rhombohedral perovskite LaAlO3, N-on-O substitution complexed with a N-on-O substitution, in its lowest form at each charge by r2SCAN (remark: rough, as the host's stress is far from linear; the supercell may bias an open shell's anisotropy; not checked against measurements) => lowest diagonal component of the elastic dipole tensor in its principal axes, for charge state +3 and a Fermi level at the valence band edge (positive if it swells the crystal) 15.4 eV, middle eigenvalue of the elastic dipole tensor, charge state +3, EF at the valence band maximum (positive for lattice expansion) 19.0 eV, highest principal component of the elastic dipole tensor, P_max (charge state +3, Fermi level at the valence band maximum, positive for expansion of the host) 20.5 eV
diamond cubic Si in Fd-3m, Te on Si's site next to interstitial N, in its lowest form at each charge by HSE06 => lowest diagonal component of the elastic dipole tensor in its principal axes, for charge state +1 and a Fermi level at the valence band edge (positive if it swells the crystal) 8.3 eV, middle eigenvalue of the elastic dipole tensor, charge state +1, EF at the valence band maximum (positive for lattice expansion) 8.7 eV, highest principal component of the elastic dipole tensor, P_max (charge state +1, Fermi level at the valence band maximum, positive for expansion of the host) 22.9 eV
tetragonal HfSiO4 in I41/amd, no. 141, N-on-O substitution complexed with a P-on-Si substitution, in its lowest form at each charge by r2SCAN (remark: not checked against measurements) => minimum principal component of the elastic dipole tensor for q = 0 (positive = expansive) -4.0 eV, middle principal value of the elastic dipole tensor Pij at q = 0 (positive = expands the crystal) 0.1 eV, highest principal component of the elastic dipole tensor, P_max (charge state 0, positive for expansion of the host) 0.3 eV
α-quartz SiO2 in P3221, no. 154, C-on-O substitution complexed with an interstitial Cu atom, in its lowest form at each charge by DD-r2SCAN (remark: the spin is unsure; the supercell may bias an open shell's anisotropy; not checked against measurements) => lowest diagonal component of the elastic dipole tensor in its principal axes, for charge state +1 and a Fermi level at the valence band edge (positive if it swells the crystal) 1.4 eV, middle eigenvalue of the elastic dipole tensor, charge state +1, EF at the valence band maximum (positive for lattice expansion) 2.0 eV, highest principal component of the elastic dipole tensor, P_max (charge state +1, Fermi level at the valence band maximum, positive for expansion of the host) 8.5 eV
cubic BAs in F-43m, interstitial Au, in the lowest form on its migration path by PBEsol (remark: not checked against measurements) => lowest diagonal component of the elastic dipole tensor in its principal axes, for charge state +1 and a Fermi level at the valence band edge (positive if it swells the crystal) 16.5 eV, middle eigenvalue of the elastic dipole tensor, charge state +1, EF at the valence band maximum (positive for lattice expansion) 20.1 eV, highest principal component of the elastic dipole tensor, P_max (charge state +1, Fermi level at the valence band maximum, positive for expansion of the host) 33.1 eV
sphalerite (ZnS), Ag-on-Zn substitution complexed with a S monovacancy, in its lowest form at each charge by r2SCAN (remark: not checked against measurements) => lowest diagonal component of the elastic dipole tensor in its principal axes, for charge state +1 and a Fermi level at the valence band edge (positive if it swells the crystal) 7.2 eV, middle eigenvalue of the elastic dipole tensor, charge state +1, EF at the valence band maximum (positive for lattice expansion) 12.0 eV, highest principal component of the elastic dipole tensor, P_max (charge state +1, Fermi level at the valence band maximum, positive for expansion of the host) 12.0 eV
4H-SiC in P63mc, B on C's site next to Mg on Si's site, in its lowest form at each charge by HSE06 (remark: not checked against measurements) => lowest diagonal component of the elastic dipole tensor in its principal axes, for charge state -2 and a Fermi level at the valence band edge (positive if it swells the crystal) 15.4 eV, middle eigenvalue of the elastic dipole tensor, charge state -2, EF at the valence band maximum (positive for lattice expansion) 19.6 eV, highest principal component of the elastic dipole tensor, P_max (charge state -2, Fermi level at the valence band maximum, positive for expansion of the host) 19.6 eV
B3 AlAs, N-on-As substitution complexed with an As monovacancy, in the lowest form on its migration path by PBEsol (remark: not checked against measurements) => lowest diagonal component of the elastic dipole tensor in its principal axes, for charge state -1 and a Fermi level at the valence band edge (positive if it swells the crystal) -32.1 eV, middle eigenvalue of the elastic dipole tensor, charge state -1, EF at the valence band maximum (positive for lattice expansion) -30.2 eV, highest principal component of the elastic dipole tensor, P_max (charge state -1, Fermi level at the valence band maximum, positive for expansion of the host) -18.6 eV
CaF2 in Fm-3m, interstitial Br, in the lowest form on its migration path by DD-r2SCAN (remark: not checked against measurements) => lowest diagonal component of the elastic dipole tensor in its principal axes, for charge state -1 and a Fermi level at the valence band edge (positive if it swells the crystal) 17.7 eV, middle eigenvalue of the elastic dipole tensor, charge state -1, EF at the valence band maximum (positive for lattice expansion) 20.2 eV, highest principal component of the elastic dipole tensor, P_max (charge state -1, Fermi level at the valence band maximum, positive for expansion of the host) 29.6 eV
wurtzite GaN in P63mc, Cd on Ga's site next to interstitial F, in its lowest form at each charge by DD-r2SCAN (remark: the pair may not be bound; not checked against measurements) => lowest diagonal component of the elastic dipole tensor in its principal axes, for charge state -2 and a Fermi level at the valence band edge (positive if it swells the crystal) 20.1 eV, middle eigenvalue of the elastic dipole tensor, charge state -2, EF at the valence band maximum (positive for lattice expansion) 21.5 eV, highest principal component of the elastic dipole tensor, P_max (charge state -2, Fermi level at the valence band maximum, positive for expansion of the host) 24.6 eV
cubic BN in F-43m, no. 216, La-on-B substitution complexed with a B monovacancy, in the lowest form on its migration path by r2SCAN (remark: not checked against measurements) => lowest diagonal component of the elastic dipole tensor in its principal axes, for charge state -3 and a Fermi level at the valence band edge (positive if it swells the crystal) 32.0 eV, middle eigenvalue of the elastic dipole tensor, charge state -3, EF at the valence band maximum (positive for lattice expansion) 71.6 eV, highest principal component of the elastic dipole tensor, P_max (charge state -3, Fermi level at the valence band maximum, positive for expansion of the host) 84.9 eV
cubic Y2O3, Ca-on-Y substitution complexed with an O monovacancy, in its lowest form at each charge by HSE06 (remark: the supercell may bias an open shell's anisotropy; not checked against measurements) => minimum principal component of the elastic dipole tensor for q = 0 (positive = expansive) 2.0 eV, middle principal value of the elastic dipole tensor Pij at q = 0 (positive = expands the crystal) 2.4 eV, highest principal component of the elastic dipole tensor, P_max (charge state 0, positive for expansion of the host) 2.9 eV
rutile GeO2 in P42/mnm, no. 136, Hg-on-Ge substitution, in its lowest form at each charge by r2SCAN (remark: the supercell may bias an open shell's anisotropy; not checked against measurements) => minimum principal component of the elastic dipole tensor for q = 0 (positive = expansive) 13.5 eV, middle principal value of the elastic dipole tensor Pij at q = 0 (positive = expands the crystal) 18.9 eV, highest principal component of the elastic dipole tensor, P_max (charge state 0, positive for expansion of the host) 25.7 eV
3C-GaP, Cd-on-Ga substitution complexed with a Zn-on-Ga substitution, in its lowest form at each charge by DD-r2SCAN (remark: not checked against measurements) => minimum principal component of the elastic dipole tensor for q = 0 (positive = expansive) -4.5 eV, middle principal value of the elastic dipole tensor Pij at q = 0 (positive = expands the crystal) 8.1 eV, highest principal component of the elastic dipole tensor, P_max (charge state 0, positive for expansion of the host) 9.8 eV
α-Al2O3, Hf-on-Al substitution complexed with a La-on-Al substitution, in its lowest form at each charge by DD-r2SCAN (remark: not checked against measurements) => lowest diagonal component of the elastic dipole tensor in its principal axes, for charge state +1 and a Fermi level at the valence band edge (positive if it swells the crystal) 40.7 eV, middle eigenvalue of the elastic dipole tensor, charge state +1, EF at the valence band maximum (positive for lattice expansion) 53.7 eV, highest principal component of the elastic dipole tensor, P_max (charge state +1, Fermi level at the valence band maximum, positive for expansion of the host) 53.7 eV
HfZrO4 in Pc, Al on Zr's site next to Y on Zr's site, an ordered alloy, in its lowest form at each charge by DD-r2SCAN (remark: not checked against measurements) => minimum principal component of the elastic dipole tensor for q = 0 (positive = expansive) 3.5 eV, middle principal value of the elastic dipole tensor Pij at q = 0 (positive = expands the crystal) 5.9 eV, highest principal component of the elastic dipole tensor, P_max (charge state 0, positive for expansion of the host) 15.0 eV
monoclinic HfO2 in P21/c, no. 14, F-on-O substitution complexed with an In-on-Hf substitution, in its lowest form at each charge by DD-r2SCAN (remark: not checked against measurements) => lowest diagonal component of the elastic dipole tensor in its principal axes, for charge state -2 and a Fermi level at the valence band edge (positive if it swells the crystal) 5.3 eV, middle eigenvalue of the elastic dipole tensor, charge state -2, EF at the valence band maximum (positive for lattice expansion) 9.3 eV, highest principal component of the elastic dipole tensor, P_max (charge state -2, Fermi level at the valence band maximum, positive for expansion of the host) 14.7 eV
CuAu-type InGaAs2, In on the As site, an ordered alloy, in its lowest form at each charge by DD-r2SCAN (remark: the spin is unsure; not checked against measurements) => lowest diagonal component of the elastic dipole tensor in its principal axes, for charge state +1 and a Fermi level at the valence band edge (positive if it swells the crystal) -1.6 eV, middle eigenvalue of the elastic dipole tensor, charge state +1, EF at the valence band maximum (positive for lattice expansion) 5.9 eV, highest principal component of the elastic dipole tensor, P_max (charge state +1, Fermi level at the valence band maximum, positive for expansion of the host) 14.3 eV
wurtzite BeO, interstitial He atom, in the lowest form on its migration path by r2SCAN (remark: not checked against measurements) => minimum principal component of the elastic dipole tensor for q = 0 (positive = expansive) 5.7 eV, middle principal value of the elastic dipole tensor Pij at q = 0 (positive = expands the crystal) 6.3 eV, highest principal component of the elastic dipole tensor, P_max (charge state 0, positive for expansion of the host) 6.3 eV
diamond-cubic Ge in Fd-3m, Sn on Ge's site next to a vacancy of Ge, in its lowest form at each charge by DD-r2SCAN => lowest diagonal component of the elastic dipole tensor in its principal axes, for charge state -2 and a Fermi level at the valence band edge (positive if it swells the crystal) -21.1 eV, middle eigenvalue of the elastic dipole tensor, charge state -2, EF at the valence band maximum (positive for lattice expansion) 0.8 eV, highest principal component of the elastic dipole tensor, P_max (charge state -2, Fermi level at the valence band maximum, positive for expansion of the host) 0.8 eV
ZrSiO4 in I41/amd, La on Zr's site next to Y on Zr's site, in its lowest form at each charge by HSE06 (remark: the supercell may bias an open shell's anisotropy; not checked against measurements) => lowest diagonal component of the elastic dipole tensor in its principal axes, for charge state +1 and a Fermi level at the valence band edge (positive if it swells the crystal) 32.8 eV, middle eigenvalue of the elastic dipole tensor, charge state +1, EF at the valence band maximum (positive for lattice expansion) 38.1 eV, highest principal component of the elastic dipole tensor, P_max (charge state +1, Fermi level at the valence band maximum, positive for expansion of the host) 45.5 eV
MgO in Fm-3m, Al on Mg's site next to F on O's site, in its lowest form at each charge by HSE06 (remark: the pair may not be bound; not checked against measurements) => lowest diagonal component of the elastic dipole tensor in its principal axes, for charge state +2 and a Fermi level at the valence band edge (positive if it swells the crystal) 0.5 eV, middle eigenvalue of the elastic dipole tensor, charge state +2, EF at the valence band maximum (positive for lattice expansion) 0.5 eV, highest principal component of the elastic dipole tensor, P_max (charge state +2, Fermi level at the valence band maximum, positive for expansion of the host) 2.4 eV
Cu2O in Pn-3m, interstitial Ca, in the lowest form on its migration path by r2SCAN (remark: a rival form or path lies close; not checked against measurements) => lowest diagonal component of the elastic dipole tensor in its principal axes, for charge state +2 and a Fermi level at the valence band edge (positive if it swells the crystal) 5.9 eV, middle eigenvalue of the elastic dipole tensor, charge state +2, EF at the valence band maximum (positive for lattice expansion) 7.1 eV, highest principal component of the elastic dipole tensor, P_max (charge state +2, Fermi level at the valence band maximum, positive for expansion of the host) 8.6 eV
C in Fd-3m, Sn on C's site next to interstitial C, in its lowest form at each charge by HSE06 (remark: depends on the cell's size) => lowest diagonal component of the elastic dipole tensor in its principal axes, for charge state +1 and a Fermi level at the valence band edge (positive if it swells the crystal) 55.2 eV, middle eigenvalue of the elastic dipole tensor, charge state +1, EF at the valence band maximum (positive for lattice expansion) 65.8 eV, highest principal component of the elastic dipole tensor, P_max (charge state +1, Fermi level at the valence band maximum, positive for expansion of the host) 108.5 eV
ZB GaAs, Ga on the As site complexed with a Zn-on-Ga substitution, in its lowest form at each charge by r2SCAN => minimum principal component of the elastic dipole tensor for q = 0 (positive = expansive) -2.3 eV, middle principal value of the elastic dipole tensor Pij at q = 0 (positive = expands the crystal) 2.4 eV, highest principal component of the elastic dipole tensor, P_max (charge state 0, positive for expansion of the host) 7.6 eV
w-AlN, Hf-on-Al substitution complexed with a Li-on-Al substitution, in its lowest form at each charge by HSE06 (remark: not checked against measurements) => lowest diagonal component of the elastic dipole tensor in its principal axes, for charge state -1 and a Fermi level at the valence band edge (positive if it swells the crystal) -1.6 eV, middle eigenvalue of the elastic dipole tensor, charge state -1, EF at the valence band maximum (positive for lattice expansion) 20.6 eV, highest principal component of the elastic dipole tensor, P_max (charge state -1, Fermi level at the valence band maximum, positive for expansion of the host) 22.4 eV
baddeleyite (ZrO2), C-on-O substitution complexed with a Ca-on-Zr substitution, in its lowest form at each charge by HSE06 (remark: not checked against measurements) => lowest diagonal component of the elastic dipole tensor in its principal axes, for charge state +4 and a Fermi level at the valence band edge (positive if it swells the crystal) 17.6 eV, middle eigenvalue of the elastic dipole tensor, charge state +4, EF at the valence band maximum (positive for lattice expansion) 20.8 eV, highest principal component of the elastic dipole tensor, P_max (charge state +4, Fermi level at the valence band maximum, positive for expansion of the host) 27.0 eV
β-Ga2O3 in C2/m, no. 12, In-on-Ga substitution complexed with the O self-interstitial, in its lowest form at each charge by r2SCAN (remark: the pair may not be bound; the supercell may bias an open shell's anisotropy; not checked against measurements) => lowest diagonal component of the elastic dipole tensor in its principal axes, for charge state +1 and a Fermi level at the valence band edge (positive if it swells the crystal) 15.5 eV, middle eigenvalue of the elastic dipole tensor, charge state +1, EF at the valence band maximum (positive for lattice expansion) 19.9 eV, highest principal component of the elastic dipole tensor, P_max (charge state +1, Fermi level at the valence band maximum, positive for expansion of the host) 20.4 eV
zinc-blende InP in F-43m, P on In's site next to Si on In's site, in its lowest form at each charge by HSE06 (remark: the pair may not be bound) => lowest diagonal component of the elastic dipole tensor in its principal axes, for charge state +3 and a Fermi level at the valence band edge (positive if it swells the crystal) -11.7 eV, middle eigenvalue of the elastic dipole tensor, charge state +3, EF at the valence band maximum (positive for lattice expansion) -10.9 eV, highest principal component of the elastic dipole tensor, P_max (charge state +3, Fermi level at the valence band maximum, positive for expansion of the host) -9.9 eV
rutile SnO2 in P42/mnm, Al on Sn's site next to In on Sn's site, in its lowest form at each charge by DD-r2SCAN (remark: the supercell may bias an open shell's anisotropy; not checked against measurements) => lowest diagonal component of the elastic dipole tensor in its principal axes, for charge state -1 and a Fermi level at the valence band edge (positive if it swells the crystal) -6.3 eV, middle eigenvalue of the elastic dipole tensor, charge state -1, EF at the valence band maximum (positive for lattice expansion) -5.7 eV, highest principal component of the elastic dipole tensor, P_max (charge state -1, Fermi level at the valence band maximum, positive for expansion of the host) 0.9 eV
beta-Si3N4, Mg-on-Si substitution complexed with a Mg-on-Si substitution, in its lowest form at each charge by HSE06 (remark: the pair may not be bound; the supercell may bias an open shell's anisotropy; not checked against measurements) => lowest diagonal component of the elastic dipole tensor in its principal axes, for charge state -3 and a Fermi level at the valence band edge (positive if it swells the crystal) 25.0 eV, middle eigenvalue of the elastic dipole tensor, charge state -3, EF at the valence band maximum (positive for lattice expansion) 34.7 eV, highest principal component of the elastic dipole tensor, P_max (charge state -3, Fermi level at the valence band maximum, positive for expansion of the host) 37.7 eV
A-type La2O3, F-on-O substitution complexed with a Sr-on-La substitution, in its lowest form at each charge by r2SCAN (remark: the pair may not be bound; not checked against measurements) => lowest diagonal component of the elastic dipole tensor in its principal axes, for charge state -2 and a Fermi level at the valence band edge (positive if it swells the crystal) 0.8 eV, middle eigenvalue of the elastic dipole tensor, charge state -2, EF at the valence band maximum (positive for lattice expansion) 9.0 eV, highest principal component of the elastic dipole tensor, P_max (charge state -2, Fermi level at the valence band maximum, positive for expansion of the host) 9.5 eV